{"formula": "NbSe2Br2", "sg": "C2/m, No. 12", "xc": "r²SCAN+D3(BJ)-ATM", "harmonic mean of the directional hole effective masses [m0]": 1.726}
{"formula": "Fr5HF4", "sg": "I4/m, No. 87", "xc": "TASK", "remark": "doubtful", "harmonic mean of the directional hole effective masses [m0]": 1.821}
{"formula": "Ga2TeSe", "sg": "P63mc", "case": "sheet, 2 layers", "xc": "r²SCAN+D3(BJ)", "harmonic mean of the directional hole effective masses [m0]": 0.206}
{"formula": "Tl2SnF2Br3Cl", "sg": "Cm, No. 8", "xc": "DFT (LDA)", "harmonic mean of the directional hole effective masses [m0]": 0.869}